DFT results

(C4H6O4)(Br2) (P-1) by r2SCAN+D4 -> D_calc 2.31 g cm⁻³
ZrTiS6 (Pm) by vdW-DF-cx -> calculated offset of the lowest direct gap above the band gap E_g in a free-standing single layer 0.00 eV, ionisation energy of a free-standing layer 5.77 eV, vacuum-level shift from one side of a freestanding layer to the other 0.19 eV, calculated bandgap difference ΔE_g (isolated layer minus bulk crystal) 0.05 eV, total magnetic moment per area of an isolated single layer 0 μB per nm²